Calculated properties

formula; symmetry; method; remark; density of electronic states g(E) within roughly 0.2 eV on either side of the Fermi level [states/eV per atom]
URhGa5; P4/mmm; DFT-LDA; doubtful: the average over energy may be far from the value at the Fermi level itself, and can even change the other way; 0.614